DFT results

Q: What does r²SCAN+U give for FeBi2CaO6 [R3, No. 146]?
A: The magnetic moment is 0.0 μB per atom.

Q: What does r²SCAN+U give for UKCs2Br6 [Fm-3m, No. 225]?
A: The magnetic moment is 0.3 μB per atom.